DFT results

| compound | case | method | remark | result |
|---|---|---|---|---|
| baddeleyite (ZrO2) | defect pair of chlorine incorporated on the oxygen sublattice and aluminum incorporated on the zirconium sublattice, charge -1, spin 1/2, on the O site with 3 Zr at a mean 2.09 Å, about C1 symmetry, nucleus: Zr with 7 O at 2.05 to 2.31 Å, 5.65 Å from the atom with the most spin | HSE06 | not checked against measurements | quadrupole interaction constant eQV_zz/h for zirconium-91 -26.0 MHz; EFG asymmetry parameter η 0.22 |
| unsupported monoclinic θ-Al2O3(001) film (C2/m, 6 cation layers) | indexed on a 11.8 × 2.9 × 5.6 Å cell, in-plane lattice relaxed, with areas as cut, bare | HSE06 on r2SCAN+rVV10 geometries | not checked against measurements | specific surface energy (mean of both faces) 1.9 J/m² |